Computed values

According to r2SCAN, Y$_{8}$CTe$_{4}$S$_{3}$ [R-3m] has a nearest neighbours (Y–C) of 2.54 Å, a nearest neighbours (Y–S) of 2.73 Å and a nearest neighbours (Y–Te) of 3.08 Å.
According to r2SCAN, MgTi$_{2}$O$_{5}$ [Cmcm] has a nearest neighbours (Ti–O) of 1.67 Å and a nearest neighbours (Mg–O) of 1.98 Å.
At the r²SCAN+rVV10 level, Ba$_{2}$AgAs [R-3m] shows a nearest neighbours (Ba–As) of 3.25 Å and a nearest neighbours (Ba–Ag) of 3.55 Å.
At the r2SCAN level, Li$_{3}$CePa$_{2}$Se$_{6}$ [C2/m] shows a nearest neighbours (Li–Se) of 2.78 Å, a nearest neighbours (Pa–Se) of 2.91 Å and a nearest neighbours (Ce–Se) of 2.99 Å.
At the r²SCAN+rVV10 level, LiBiP$_{2}$Se$_{6}$ [R-3] shows a nearest neighbours (P–Se) of 2.19 Å, a nearest neighbours (Li–Se) of 2.77 Å and a nearest neighbours (Bi–Se) of 2.95 Å.
According to r2SCAN, Mg$_{2}$FeIrAs$_{2}$ [P-1] has a nearest neighbours (Fe–As) of 2.46 Å, a nearest neighbours (Ir–As) of 2.52 Å, a nearest neighbours (Mg–As) of 2.66 Å and a nearest neighbours (Mg–Ir) of 2.68 Å.
At the r2SCAN level, Ti$_{4}$PtN$_{2}$ [Cmcm] shows a nearest neighbours (Ti–N) of 2.08 Å and a nearest neighbours (Ti–Pt) of 2.54 Å.
According to r²SCAN+rVV10, C14H15NO7 [P21] has a nearest neighbours (H–O) of 0.97 Å, a nearest neighbours (C–H) of 1.08 Å, a nearest neighbours (C–N) of 1.29 Å, a nearest neighbours (C–O) of 1.35 Å and a nearest neighbours (C–C) of 1.37 Å.
According to r2SCAN, RaReH$_{9}$ [P6$_{3}$/mmc] has a nearest neighbours (Re–H) of 1.66 Å and a nearest neighbours (Ra–H) of 2.85 Å.
At the r2SCAN level, MgRhIrO$_{6}$ [P-31c] shows a nearest neighbours (Ir–O) of 1.93 Å, a nearest neighbours (Rh–O) of 1.99 Å and a nearest neighbours (Mg–O) of 2.01 Å.
At the r²SCAN+rVV10 level, Fr$_{2}$LiInSb$_{2}$ [Ibam] shows a nearest neighbours (In–Sb) of 2.91 Å, a nearest neighbours (Li–Sb) of 3.01 Å and a nearest neighbours (Fr–Sb) of 3.86 Å.
According to r²SCAN+rVV10, Zr2Br3Cl3 [P-62m] has a nearest neighbours (Zr–Cl) of 2.53 Å and a nearest neighbours (Zr–Br) of 2.71 Å.
At the r2SCAN level, HfPd12In3 [P4/mmm] shows a nearest neighbours (Hf–Pd) of 2.79 Å, a nearest neighbours (Pd–Pd) of 2.79 Å and a nearest neighbours (Pd–In) of 2.81 Å.
At the r2SCAN level, Fe2Pt5Al [Pbam] shows a nearest neighbours (Pt–Al) of 2.55 Å and a nearest neighbours (Fe–Pt) of 2.64 Å.
At the r2SCAN level, GdY$_{2}$Pd$_{3}$In$_{3}$ [Amm2] shows a nearest neighbours (Pd–In) of 2.76 Å, a nearest neighbours (Gd–Pd) of 3.02 Å and a nearest neighbours (Y–Pd) of 3.02 Å.
At the r2SCAN level, Cu$_{4}$Au$_{2}$Al [Cmmm] shows a nearest neighbours (Cu–Cu) of 2.48 Å, a nearest neighbours (Cu–Al) of 2.57 Å and a nearest neighbours (Cu–Au) of 2.63 Å.
According to r2SCAN, Sc$_{3}$Ir$_{2}$Pd [P4/mmm] has a nearest neighbours (Sc–Ir) of 2.77 Å and a nearest neighbours (Sc–Pd) of 2.86 Å.
At the r2SCAN level, FeRh$_{5}$Zn$_{4}$ [P4/mmm] shows a nearest neighbours (Fe–Rh) of 2.57 Å and a nearest neighbours (Rh–Zn) of 2.57 Å.
According to r2SCAN, SrZnNpO$_{5}$ [C2/c] has a nearest neighbours (Zn–O) of 1.94 Å, a nearest neighbours (Np–O) of 2.00 Å and a nearest neighbours (Sr–O) of 2.46 Å.
According to r2SCAN, Ca$_{2}$Rh$_{2}$Al [C2/c] has a nearest neighbours (Rh–Al) of 2.46 Å and a nearest neighbours (Ca–Rh) of 2.97 Å.
According to r2SCAN, AuScS$_{2}$ [P2/c] has a nearest neighbours (Au–S) of 2.31 Å and a nearest neighbours (Sc–S) of 2.57 Å.
At the r2SCAN level, MgIrAgZn [F-43m] shows a nearest neighbours (Ir–Zn) of 2.69 Å and a nearest neighbours (Mg–Ag) of 2.69 Å.
At the r²SCAN+rVV10 level, RbNaZrBr$_{6}$ [P-31c] shows a nearest neighbours (Zr–Br) of 2.64 Å, a nearest neighbours (Na–Br) of 2.92 Å and a nearest neighbours (Rb–Br) of 3.36 Å.
At the r2SCAN level, YZr$_{2}$Co$_{3}$ [P4/mmm] shows a nearest neighbours (Zr–Co) of 2.71 Å and a nearest neighbours (Y–Co) of 2.98 Å.
According to r2SCAN, D019 YMg3 [P63/mmc] has a nearest neighbours (Mg–Mg) of 3.19 Å and a nearest neighbours (Y–Mg) of 3.26 Å.
At the r2SCAN level, Na$_{4}$TaN$_{3}$ [Ibca] shows a nearest neighbours (Ta–N) of 1.92 Å and a nearest neighbours (Na–N) of 2.35 Å.
At the r²SCAN+rVV10 level, Ba$_{4}$In$_{5}$Bi$_{6}$ [Cmc2$_{1}$] shows a nearest neighbours (In–Bi) of 2.96 Å, a nearest neighbours (Ba–Bi) of 3.54 Å and a nearest neighbours (Ba–In) of 3.58 Å.
At the r2SCAN level, TiNi [P31m] shows a nearest neighbours (Ti–Ni) of 2.43 Å.
According to r2SCAN, TiV3In2C2 [P3m1] has a nearest neighbours (V–C) of 2.04 Å, a nearest neighbours (Ti–C) of 2.09 Å and a nearest neighbours (V–In) of 2.91 Å.
According to r2SCAN, La$_{2}$YAg$_{5}$ [I4/mmm] has a nearest neighbours (Ag–Ag) of 3.01 Å, a nearest neighbours (Y–Ag) of 3.01 Å and a nearest neighbours (La–Ag) of 3.11 Å.
According to r2SCAN, TlZrS2F [P21/m] has a nearest neighbours (Zr–F) of 1.98 Å, a nearest neighbours (Zr–S) of 2.53 Å and a nearest neighbours (Tl–F) of 2.83 Å.
At the r²SCAN+rVV10 level, Rb$_{2}$ZnSnCl$_{6}$ [P1] shows a nearest neighbours (Zn–Cl) of 2.25 Å, a nearest neighbours (Sn–Cl) of 2.52 Å and a nearest neighbours (Rb–Cl) of 3.26 Å.